Computed values

| crystal | space group | theory | volume [Å³ per atom] |
|---|---|---|---|
| trigonal NbW2MoS8 | P3m1, No. 156 | PBE+D3(BJ) | 17.6 |